Simulation summary

Calculations on ordered CaIn₁.₅Ga₀.₅Te₄ in Pm (biaxial ε_∥ = +2.4%, (010) plane) with DFT-HSE06 yield a lowest optical-branch frequency at the BZ center (negative for an imaginary mode) of 18.63 1/cm.